First-principles data

BaMgPt₂Zn in I4̄m2, tetragonal, Ir-for-Pt substitution, 1 in 10 by r2SCAN+SOC (remark: doubtful: it includes the strain energy of another functional's geometry) => substitution energy E_sub 1.28 eV